r²SCAN+SOC run on LaYAsSb (11-20) surface in R3m, 6.5 Å thin film (remark: doubtful: it includes the strain energy of another functional's geometry) finished: E_surf = 1.20 J/m2